First-principles data

| compound | space group | case | theory | result |
|---|---|---|---|---|
| HgZn4S5 | I-4m2, tetragonal | - | PBEsol | elastic Debye temperature 293.8 K |
| alpha′-gallium sesquisulfide | Cc, monoclinic | +2.4% isotropic strain within the (001) plane | SevenNet-0 (machine-learned potential) | energy relative to the unstrained cell 3.567 meV/atom; mean in-plane stress, positive in tension 0.963 GPa |